Calculated properties

## β-Ga2O3, C_O–Si_Ga center, charge 0, spin 1/2, on the Ga site with 4 O at a mean 1.84 Å and the O site with 3 Ga at a mean 1.87 Å, about C1 symmetry, nucleus: C with 1 Si at 1.77 Å and 2 Ga at 1.89 to 1.94 Å, part of the defect and with the most spin
r²SCAN on HSE06 geometries results
net spin on the atom (in its Voronoi cell): 0.799 electrons

## a single Cl adatom on Ta(100)
transition-state theory on r²SCAN+rVV10 results
remark: this method missed its lab check on barriers
rate per path of hopping in the easiest direction (25 °C): 9.6e+08 s⁻¹
rate per path of hopping in the easiest direction (100 °C): 5.4e+09 s⁻¹
rate per path of hopping in the easiest direction (250 °C): 3.9e+10 s⁻¹
rate per path of hopping in the easiest direction (400 °C): 1.2e+11 s⁻¹

## α-cristobalite SiO2(101) with a single-silanol surface concentration of 4.9 × 10¹⁴ cm⁻², reaction O-AlMeCl* + H → O-AlMe* + HCl (ligand's removal by a hydrogen atom; following O-H* + AlMe2Cl → O-AlMeCl* + CH4; the grafted Al is bonded to one O and one OH of the surface), in-plane supercell area of 1.63 nm²
rev-vdW-DF2//r²SCAN+rVV10 results
remark: not checked against measurements
activation barrier (from the adsorbed state): 0.82 eV
transition-state energy (relative to the separated reactants): 0.73 eV
reverse barrier (from the adsorbed products): 0.23 eV
overall barrier (largest rise from any state to a later one, desorption included): 0.87 eV

## N1 Nb1 (space group Fm-3m), relaxed shear on the (110) plane in the [1-10] direction at a fixed hydrostatic pressure of −2 GPa, stress and strain measured from equilibrium at that pressure
DFT-PBEsol results
remark: in r2SCAN the structure is unstable, or nearly so, even before it's strained
true shear stress (at 21% shear strain): 26.0 GPa
true shear stress (at 24.5% shear strain): 23.9 GPa